Simulation summary

We ran DFT (r2SCAN) on ZrSi2-type LuGe2 and found that its atomic volume is 20.0 Å3/atom.